Crystal	Space group	System	Functional	Density of states within about 0.4 eV of the Fermi level [states/eV per atom]
Sc6PtBi2	P31m	neutral Bi self-interstitial (Bi_i), 27-atom host supercell	MS2	0.919